hydroxylated m-HfO₂(001) (7.6 bridging OH/nm²) after adsorption of 7.6 HCl/nm², 1.05 nm² cell by r²SCAN+rVV10 (remark: from a provisional projection) → mean ICOHP of the intact back bonds to Hf before the modification (surface O bonded to 1 H of the added atoms) -6.67 eV, mean ICOHP of the intact back bonds to Hf after the modification (surface O bonded to 1 H of the added atoms) -4.40 eV